{"compound": "ordered Ge0.5Si0.5O2", "space_group": "No. 65", "system": "+0.75% uniaxial strain along [100]", "method": "PBEsol", "longest Si–neighbour distance in the first coordination sphere [Å]": 1.815, "mean transverse strain ε_trans [%]": -0.092}
{"compound": "Co4Cu3Al7", "space_group": "No. 156", "method": "EAM (force field)", "remark": "doubtful: it relaxed to a cell whose proportions differ from the given one's by over 8%", "G_H [GPa]": 31.84, "aggregate Young's modulus Y (VRH) [GPa]": 84.41, "elastic constant C11 [GPa]": 128.5, "elastic constant C12 [GPa]": 70.79, "elastic constant C13 [GPa]": 49.69, "elastic constant C33 [GPa]": 130.1}
{"compound": "K2VCS", "space_group": "No. 187", "method": "r2SCAN", "computed band gap [eV]": 0.0}
{"compound": "CuIn2SnO6", "space_group": "No. 187", "system": "at 20 GPa", "method": "r2SCAN", "largest local magnetic moment (spin contribution) [μB]": 0.719}
{"compound": "NbVN2", "space_group": "P3m1", "method": "PBE", "in-plane ρλ product [10⁻¹⁶ Ω m²]": 15.33, "c-axis resistivity–mean free path product [10⁻¹⁶ Ω m²]": 15.81}
{"compound": "TaNbCr3Mn", "space_group": "No. 160", "method": "LDA", "remark": "doubtful: it includes the strain energy of another functional's geometry", "formation enthalpy [eV per atom]": -0.1}
{"compound": "Ca2PbSnO6", "space_group": "No. 123", "method": "PBEsol", "formation enthalpy [eV per atom]": -1.9}
{"compound": "ordered W0.5Mo0.5Te2", "system": "two-dimensional crystal, +0.8% biaxial strain in its plane", "method": "Stillinger-Weber (force field)", "wavenumber of the lowest-lying optical phonon at the Brillouin zone centre (negative if imaginary) [cm⁻¹]": 87.66}
{"compound": "AlWMoNi", "space_group": "F-43m", "method": "PBE", "average volume per atom [Å3/atom]": 14}
{"compound": "CoAgCu6", "space_group": "No. 123", "system": "-2% biaxial strain in the (001) plane", "method": "PBE", "remark": "doubtful", "electronic density of states near the Fermi level (within about 0.2 eV) [states/eV per atom]": 0.599, "mean in-plane stress (negative in compression) [GPa]": -2.772}
{"compound": "SnSi5", "space_group": "Amm2", "method": "PET-MAD-S 1.6 (machine-learned potential)", "B_0 [GPa]": 77}
{"compound": "Pd2GeBi", "space_group": "No. 8", "system": "+1% uniaxial strain along [100]", "method": "PBEsol", "electronic density of states near the Fermi level (within about 0.2 eV) [states/eV per atom]": 0.356}
{"compound": "α-Si3N4", "space_group": "P31c", "method": "PBE+D3", "remark": "doubtful", "m_h* (harmonic average over directions) [mₑ]": 1.392}
{"compound": "GdHgCd", "space_group": "P63/mmc", "method": "PBE", "remark": "doubtful", "electronic density of states near the Fermi level (within about 0.2 eV) [states/eV per atom]": 0.901, "spin polarization around the Fermi energy [%]": -13.23}
{"compound": "NaBiSn2O6", "space_group": "No. 99", "system": "on the lattice of NaBiTi2O6", "method": "PBE", "m_e* [mₑ]": 0.35}
{"compound": "CsRbSnI6", "space_group": "No. 216", "method": "PBE+D3(BJ)", "average volume per atom [Å3/atom]": 43}